We ran r2SCAN on monoclinic FeCo₄Al in C2/m and found that its average volume per atom is 11.4 Å³/atom.
When tetragonal VRh₂Pd in P4/mmm is calculated with r2SCAN, the real part of the dielectric constant at a wavelength of 633 nm is -14 and the imaginary part of the dielectric constant at a wavelength of 633 nm is 44.